## HoNiGe (Pnma), temperature: 1200, phases: crystal
r²SCAN results
DFT-MD volume of the crystalline solid at 1200 K: 18.22 Å3/atom